DFT results

compound; space group; system; functional; remark; static dielectric constant ε0
YNbO4; I41/amd; on the lattice of YVO4; r2SCAN+D3(BJ)-ATM; -; 9.7
monoclinic Ca5SrSb3At3; Cm; P = 6 GPa; PBEsol; doubtful; 12.8
Ba2SrCaC4O12; Pm; -; PBEsol; -; 10.1
Be2STe; I-42d; +2.4% biaxial strain in the (001) plane; PBEsol; -; 8.5